r2SCAN run on amorphous InZnO_x (In/Zn = 5/1), In atom (bonded to 4 O at 2.04 to 2.17 Å), non-defective cell, melt-quench realization 4 (remark: such values missed their lab check, which had only other elements; a learned potential made the glass) finished: ¹¹⁵In NQCC (C_Q) = -311 MHz, electric-field-gradient (EFG) asymmetry η = 0.34